DFT results

r²SCAN run on monoclinic Pd₃Pt₂In (space group P2₁/m, no. 11) finished: average interband ε₂ between 800 and 2500 nm = 52
r²SCAN run on tetragonal Li₃Pd₄Ge (space group I4/mmm, no. 139) finished: Im ε_inter at ħω = 3 eV = 9.0, Im ε_inter at ħω = 5 eV = 4.4
r²SCAN run on tetragonal Ti₂CrAg (space group P4/mmm, no. 123) finished: average atomic basin volume of titanium from Bader analysis = 12.3 Å³, average atomic basin volume of chromium from Bader analysis = 18.0 Å³, average atomic basin volume of silver from Bader analysis = 21.8 Å³
r²SCAN run on orthorhombic MgTeO₃ (space group Pnma, no. 62) finished: volume = 14 Å^3/atom
r²SCAN run on monoclinic Ca₂C₂H (space group C2/c, no. 15) finished: formation energy per atom = -0.3 eV per atom
r²SCAN run on Zr3Co2Au3 (space group P-62m) finished: worst-axis ρ_0λ = 20.6 ×10⁻¹⁶ Ω m²
r²SCAN run on tetragonal TaVMo₂ (space group P4/mmm, no. 123) finished: unscreened Drude plasma energy = 7.75 eV, lowest plasmon frequency = 11.39 eV, solar absorptance of an opaque sample = 33 %, visible light transmission (VLT) through a 10 nm film = 17 %, spectral width of the indefinite-permittivity range = 0.00 eV, average interband ε₂ between 800 and 2500 nm = 32
r²SCAN run on monoclinic Y₅PdSe₄ (space group C2/m, no. 12) finished: spectral reflectance R(λ) at 450 nm = 22 %, spectral reflectance R(λ) at 550 nm = 31 %, spectral reflectance R(λ) at 633 nm = 49 %, spectral reflectance R(λ) at 650 nm = 51 %
r²SCAN+rVV10 run on cubic K₂HgPo (space group Fm-3m, no. 225) finished: density-of-states mass of conduction electrons = 0.87 mₑ, CB effective density of states at room temperature = 2e+19 cm⁻³, energy of the next conduction band above the lowest one = 0.67 eV, hole mass = 0.63 mₑ, m_h* (DOS) = 1.9 mₑ, effective density of states in the valence band at room temperature = 6.8e+19 cm⁻³
r²SCAN run on Mg2Rh5GaSi2 (space group P4/mbm) finished: spectral width of the indefinite-permittivity range = 0.00 eV, average interband ε₂ between 800 and 2500 nm = 34
r²SCAN+rVV10 run on C10H8CoN8O2 (space group P-1) finished: net magnetic moment μ = 0.0 μ_B/atom
r²SCAN run on tetragonal CrFe (space group P4/nmm, no. 129) finished: average partial charge on chromium by Bader partitioning = 0.20 e, average partial charge on iron by Bader partitioning = -0.20 e
r²SCAN+rVV10 run on rhombohedral KYSe₂ (space group R-3m, no. 166) finished: electron effective mass in the ab plane = 0.48 mₑ, electron effective mass along c = 0.74 mₑ
r²SCAN run on monoclinic KAlP (space group C2/m, no. 12) finished: ΔE(VB1–VB2) = 1.16 eV
r²SCAN+rVV10 shifted to the HSE06 gap run on hexagonal TlYSe₂ (space group P6₃/mmc, no. 194) finished: refractive index extrapolated to infinite wavelength = 2.70, high-frequency dielectric constant ε_∞ = 7.31, index of refraction at 589 nm = 2.94, birefringence in the long-wavelength limit = 0.105, double refraction for 589 nm light = 0.130, E_onset (direct absorption, α = 1/μm) = 3.14 eV
r²SCAN+U+rVV10 run on triclinic Fe₂HCl₆ (space group P-1, no. 2) finished: net magnetic moment μ = 0.1 μ_B/atom